Crystal; System; Method; Remark; Result
isolated neutral Ne–Cl diatomic system; lowest electronic state found, unrestricted calculation; scalar-relativistic r2SCAN; -; "expectation value of the total spin-squared operator S² at r = 1.5 Å 0.75; expectation value of the total spin-squared operator S² at r = 1.6 Å 0.75; expectation value of the total spin-squared operator S² at r = 1.8 Å 0.76; expectation value of the total spin-squared operator S² at r = 2 Å 0.76; expectation value of the total spin-squared operator S² at r = 2.2 Å 0.76; expectation value of the total spin-squared operator S² at r = 2.4 Å 0.76"
CH3F* dissociation to CH3* + F* on Ni-terminated δ-Ni2Si(100) (cell axes ordered b < a < c); -; RPBE//rev-vdW-DF2; not checked against measurements; reaction energy relative to isolated adsorbed species, without coadsorbate interactions -1.05 eV